| crystal | space group | method | result |
|---|---|---|---|
| HgCdS2 | Pnma | r2SCAN+rVV10 | mean Bader charge on mercury atoms 0.59 e; mean Bader charge on cadmium atoms 0.98 e; mean Bader charge on sulfur atoms -0.78 e |
| MnAlGeO5 | Pnnm | r2SCAN+U | effective hole mass parallel to a 2.1 m_e; m_h* (∥ b) 2.3 m_e; hole mass parallel to the c-axis 7.6 m_e |
| BaAgScSe3 | P2_1/m | r2SCAN+rVV10 | electron band mass 0.56 m_e |
| CaMn2Si2C | P4/mmm | r2SCAN | free-carrier plasma frequency 2.60 eV; rms Fermi velocity ⟨v_F²⟩^(1/2) 2.93 ×10⁵ m/s; λ × ρ_0 23.9 ×10⁻¹⁶ Ω m²; ω_p,min 1.56 eV; maximum plasma energy ħω_p 2.99 eV; product of resistivity and electron mean free path along the most favourable axis 18.6 ×10⁻¹⁶ Ω m² |
| Cs2AgCuBr4Cl2 | I4/mmm | r2SCAN+U+rVV10 | L* (CIELAB colour) 50; redness (a*) -15; b* coordinate in CIELAB colour space 31; CIELAB chroma C* 34 |
| BaPtGa4 | Pmma | r2SCAN | ρ × λ (worst axis) 24.9 ×10⁻¹⁶ Ω m² |
| LaAcPa2O8 | I-4m2 | HSE06 | calculated direct band gap 4.33 eV; calculated electronic band gap E_g with SOC included 4.17 eV; calculated min. direct gap (incl. SOC) 4.21 eV |
| NaAuP | C2/m | HSE06 | calculated electronic band gap 0.00 eV |
| SrMgBiH | P4/nmm | r2SCAN | compression modulus 35 GPa |
| Ba2EuIrO6 | C2/m | r2SCAN | NN Ir–O separation 1.95 Å; NN Eu–O separation 2.27 Å; NN Ba–O separation 2.88 Å |
| C14H16O | P-1 | r2SCAN+rVV10 | occupation n_2p per C atom 2.9; normalized first moment of the occupied C 2p projected density of states about the VBM -4.25 eV; occupation n_1s per H atom 0.7; normalized first moment of the occupied H 1s projected density of states about the VBM -4.61 eV; occupation n_2p per O atom 4.6; normalized first moment of the occupied O 2p projected density of states about the VBM -3.00 eV |
| CeZnGa | P6_3/mmc | r2SCAN | largest sphere-integrated spin magnetic moment 1.04 μB |
| Y2Sc3Ni2 | C2/m | r2SCAN | compression modulus 59 GPa |
| Ba2UPuS6 | P2_1/c | r2SCAN+rVV10 | μ_0M_s 0.25 T |
| BaPdPtSb2 | I4/mmm | r2SCAN+rVV10 | optical dielectric constant (real part, 633 nm) 1.8; imaginary part of the dielectric function at 633 nm 13 |
| Zr2Rh2Cu2InAl | P-4m2 | r2SCAN | Al quadrupolar coupling constant C_Q (absolute value) 0.593 MHz; highest-frequency Al NQR line 0.178 MHz |